* dissociation of adsorbed CH3N into adsorbed CH3 and N on the Al/Sc-terminated Al3Sc(111) surface: harmonic transition-state theory on optB88-vdW//rev-vdW-DF2 (remark: the same calculation in rev-vdW-DF2 missed its lab check on barriers) log10 of the rate constant of the forward reaction in s⁻¹ at 200 °C -4.2, log10 of the rate constant of the forward reaction in s⁻¹ at 300 °C -0.9, log10 of the rate constant of the forward reaction in s⁻¹ at 400 °C 1.4, log10 of the reverse rate constant in s⁻¹ at 300 °C, per site at unit coverages -0.7
* the reaction ZnF* → Zn* + F* on Rh(111): harmonic transition-state theory on RPBE//rev-vdW-DF2 log10 of the rate constant of the forward reaction in s⁻¹ at 200 °C 2.1, log10 of the rate constant of the forward reaction in s⁻¹ at 300 °C 3.9, log10 of the rate constant of the forward reaction in s⁻¹ at 400 °C 5.1, log10 of the reverse rate constant in s⁻¹ at 300 °C, per site at unit coverages 12.6